First-principles data

crystal & case & theory & remark & result \\
\hline
SiN/Ru(10-15) & - & RPBE//rev-vdW-DF2 & the same calculation in rev-vdW-DF2 missed its lab check & formation energy E$_f$ with respect to gaseous NH$_3$, SiH$_4$ and H$_2$ -1.22 eV \\
interstitial O in amorphous In-Ga-Zn oxide (In:Ga:Zn = 10:1:1) & at a site where it rests at charge 0 as a peroxide ion, with O bonded to Ga at 1.87 Å, In at 2.24 Å, and O bonded to In at 2.21 Å, In at 2.30 Å, Fermi level at the conduction band minimum, against ½O2 & DD-PBE0 & a learned potential made the glass; not checked against measurements, and a related check on crystals missed; one site in one model & E$_{form}$, charge state 0 0.89 eV; E$_{form}$, charge state -2 -0.32 eV \\
SiH$_2$SiH$_2$ on Ni/Si-terminated NiSi(111) & - & optB88-vdW//rev-vdW-DF2 & the same calculation in rev-vdW-DF2 missed its lab check & formation energy referenced to gas-phase SiH$_4$ and H$_2$ -1.18 eV \\
Cl on O's site in amorphous InGaZnO4 of low density (5.53 g/cm³) & mean over sites, Fermi level at the conduction band minimum, against ½Cl2 and ½O2 & HISS & a learned potential made the glass; not checked against measurements; some of its traps are shallow in r2SCAN, and may ionise in a larger cell & E$_{form}$, charge state -1 2.29 eV \\
N on O's site in amorphous In-Zn oxide (In:Zn = 1:5) & at an O site originally bonded to Zn at 2.08 Å, Zn at 2.08 Å, In at 2.20 Å, In at 2.31 Å, Fermi level at the conduction band minimum, against ½N2 and ½O2 & DFT-HSE06 & a learned potential made the glass; not checked against measurements, and a related check on crystals missed; a single hole may be bound too weakly; one site in one model & E$_{form}$, charge state 0 4.69 eV \\
CH2C(O)CHC(CH2)O adsorbed on Mo(321) & - & optB88-vdW//rev-vdW-DF2 & the same calculation in rev-vdW-DF2 missed its lab check & formation energy E$_f$ with respect to gaseous CH$_4$, H$_2$O and H$_2$ 2.40 eV \\
adsorbed Ni(CH$_3$N(CH$_2$)CH$_2$CH(CH$_3$)O) on Ni(111) & - & RPBE//rev-vdW-DF2 & the same calculation in rev-vdW-DF2 missed its lab check & ΔE$_{form}$, energy zero set by solid Ni and CH$_4$, NH$_3$, H$_2$O and H$_2$ gases 7.08 eV \\
CH$_3$C(CH)NC(CH$_3$)(O)NC(CH$_2$)CH$_2$/Cu(111) & - & optB88-vdW//rev-vdW-DF2 & the same calculation in rev-vdW-DF2 missed its lab check & ΔE$_f$ [CH$_4$(g)/NH$_3$(g)/H$_2$O(g)/H$_2$(g) reference] 10.37 eV \\